Simulation summary

Y<sub>2</sub>Ni<sub>2</sub>Si (yttrium nickel silicide) in C2/c by r2SCAN => absorptive part of the interband relative permittivity at 3 eV 11, absorptive part of the interband relative permittivity at 5 eV 7.0
Ru<sub>2</sub>BaGe<sub>2</sub>B in P4/mmm by r2SCAN => absorptive part of the interband relative permittivity at 3 eV 10, absorptive part of the interband relative permittivity at 5 eV 10
K<sub>3</sub>V<sub>5</sub>S<sub>10</sub> (potassium vanadium sulfide) in P1 by r2SCAN => formation energy per atom -1.3 eV per atom
ordered Cu<sub>3</sub>Ge<sub>0.75</sub>Si<sub>0.25</sub> in P4/mmm by r2SCAN => copper 3d density of states at the Fermi energy per eV per copper atom 0.12, germanium 4s density of states at the Fermi energy per eV per germanium atom 0.11, germanium 4p density of states at the Fermi energy per eV per germanium atom 0.51, silicon 3p density of states at the Fermi energy per eV per silicon atom 0.51
ordered NiGe<sub>0.75</sub>Si<sub>0.25</sub> in Pm by r2SCAN => Bader partial charge averaged over Ni sites -0.24 e, Bader partial charge averaged over Ge sites 0.17 e, Bader partial charge averaged over Si sites 0.47 e
intermetallic Ti<sub>2</sub>AuIn in P4/mmm by r2SCAN => minimum titanium–gold bond distance d<sub>min</sub> 2.84 Å, NN In–In separation 2.95 Å
C<sub>20</sub>H<sub>14</sub>N<sub>2</sub>O<sub>8</sub> in P-1 by r2SCAN+rVV10 => main component V<sub>zz</sub> of the EFG tensor at N 2.09 ×10²¹ V/m², N-site field-gradient asymmetry parameter 0.89, absolute value of the nuclear quadrupole coupling constant of nitrogen 1.03 MHz, highest pure quadrupole resonance frequency of nitrogen 1.01 MHz
SrCu<sub>6</sub>Ge<sub>2</sub> (strontium copper germanide) in P4/mmm by r2SCAN => Bader partial charge averaged over Sr sites 1.37 e, Bader partial charge averaged over Cu sites -0.05 e, Bader partial charge averaged over Ge sites -0.52 e
NpOCl<sub>3</sub> in P4<sub>2</sub>/mnm by r2SCAN+rVV10 => atomic volume 26 Å³ per atom
La<sub>5</sub>Au<sub>2</sub>Ge<sub>2</sub> (lanthanum gold germanide) in Cmce by r2SCAN => density of states at the Fermi level with spin-orbit coupling 0.77 per eV per atom
Sr<sub>2</sub>MgPt<sub>4</sub>Sb<sub>3</sub> (strontium magnesium platinum antimonide) in P-4m2 by r2SCAN => atomic volume 23 Å³ per atom
V5W4Pd in P4/mmm by r2SCAN+SOC => Pd orbital moment for magnetization along the c axis 0.009 μB, Pd orbital moment for magnetization along the a axis 0.006 μB
intermetallic BaRhAg<sub>2</sub>In<sub>4</sub> in R-3m by r2SCAN => barium 5d density of states at the Fermi energy per eV per barium atom 0.34, rhodium 4d density of states at the Fermi energy per eV per rhodium atom 0.51, silver 4d density of states at the Fermi energy per eV per silver atom 0.053, indium 5s density of states at the Fermi energy per eV per indium atom 0.047, indium 5p density of states at the Fermi energy per eV per indium atom 0.36
Ac2ClF5 in Immm by r2SCAN shifted to the HSE06 gap => photon energy at which the direct absorption coefficient reaches 1 μm⁻¹ 7.71 eV, calculated absorption threshold measured from the band-gap energy 0.28 eV, photon energy at which the direct absorption coefficient reaches 10 μm⁻¹ 8.19 eV, α at 589 nm (direct transitions only) 0.00 per μm, maximum theoretical PV efficiency for a 0.5-micrometer-thick absorber (direct absorption only) 0.0 %
GaSbO<sub>3</sub> in Pcca by HSE06 => calculated band gap 2.7 eV
EuB<sub>2</sub>H<sub>6</sub> in C2/m by HSE06 => calculated minimum direct band gap 2.89 eV